Computed values

| Formula | Symmetry | Case | Method | Result |
|---|---|---|---|---|
| Mo6Co7 μ phase | - | - | DFT-PBEsol | calculated density 10.28 g/cm^3; decomposition energy (negative if stable) 8 meV per atom; density of states at the Fermi energy 0.95 per eV per atom |
| Ge2P2S6 | No. 7 | - | G0W0@r2SCAN (with r2SCAN's spin-orbit coupling added) | calculated spin-orbit-corrected G0W0 minimum direct gap 3.35 eV; calculated difference between the direct and fundamental band gaps (G0W0+SOC) 0.07 eV |
| Co3Ru | Fm-3m | - | DFT-r2SCAN | V/N 12.1 Å^3/atom |
| Cu2GeSeS2 | No. 44 | - | the study of doping limits (r2SCAN+rVV10, against HSE06's band edges) | n-type pinning energy below the CBM -0.10 eV; lowest Fermi level attainable by p-type doping, referenced to the VBM -0.51 eV; minimum of the electron and hole doping limits -0.51 eV |
| Cu2P7 | C2/m | Zr on P's site | r2SCAN, against HSE06's band edges | depth of the donor charge transition level from the CBM 0.68 eV; E_A − E_V 1.21 eV; ionization energy of the deepest defect level, measured from the nearer band edge 0.60 eV |
| monoclinic Ni4B3 | - | - | DFT-r2SCAN | total magnetic moment per atom 0.00 μB per atom |
| Sc2Rh3Au3 | No. 47 | - | r2SCAN+rVV10 | V/N 15.9 Å^3/atom |
| Y4N2Te2S | No. 12 | - | r2SCAN+rVV10 | modulus of rigidity (G) 36 GPa; Young's modulus of elasticity 92 GPa |